Calculated properties

TiSb2 (I4/mcm), (101) surface, 8.7 Å film by DFT-PBEsol -> average nearest-neighbor distance 2.775 Å, film thickness t from the outermost nuclear positions 7.163 Å, minimum interatomic distance 2.745 Å
Li₃LaCSe (P3m1) by DFT-PBE -> bulk modulus B 51 GPa
KBe2BO3F2 (R32) by DFT-PBEsol -> lattice parameter a 4.431 Å, unit-cell parameter c 18.81 Å; vs expt.: a = 4.427, c = 18.744 Å
TiMoSi₂ (Pmn2₁) by DFT (LDA) (remark: doubtful: it includes the strain energy of another functional's geometry) -> ΔHf -0.57 eV per atom
Ga2AlSbAs2 (C2) by DFT (LDA) -> ΔHf -0.30 eV per atom
CoNiGeSi(110) surface (Pmm2), film thickness 6.7 Å by DFT-r2SCAN -> average DOS within approximately ±0.2 eV of the Fermi level 0.618 states/eV per atom
CaBi₂(001) surface (Cmcm), film thickness 4.5 Å by optB88-vdW -> E_surf 0.59 J m-2
LiPSe₂ (Cc) by PET-MAD-S 1.6 (machine-learned potential) -> elastic-constant Debye temperature TD 238.3 K
HfZrSe4 (C2/m), sheet, 2 layers by PBE+D3(BJ) -> energy of cleavage 0.46 J m-2
potassium hexachloromolybdate(IV) (Fm3̄m), (111) facet, film thickness 22.5 Å by revPBE -> average DOS within approximately ±0.2 eV of the Fermi level 0.597 states/eV per atom, spin polarization around the Fermi energy 100 %, largest local magnetic moment (spin contribution) 1.684 μ_B
Ga4Se3S (P3m1), As substituting for S, 1 in 4 by PBE+D3(BJ) -> lattice parameter a 3.762 Å, unit-cell parameter c 15.44 Å, ⟨d⟩ from the doped site to its 3 NNs 2.427 Å, atomic volume change ΔΩ/Ω0 -0.063 %
WC-type NbN (P-6m2), (11-20) surface, 10.4 Å film by DFT-PBE -> E_surf 2.85 J m-2